Calculated properties

We ran r2SCAN meta-GGA on NiCuSi2 in Cmm2, #35 and found that its mass density is 5.93 g/cm3, its formation energy with respect to competing phases is 26 meV/atom, its atomisation energy per atom is 4.73 eV per atom and its N(EF) is 0.26 per eV per atom.